CH3NH2 adsorbed on Rh(111) by rev-vdW-DF2 → minimum adsorbate–surface N–Rh distance 2.14 Å, d(C–H) in the adsorbate 1.10 Å, d(C–N) in the adsorbate 1.48 Å, d(N–H) in the adsorbate 1.03 Å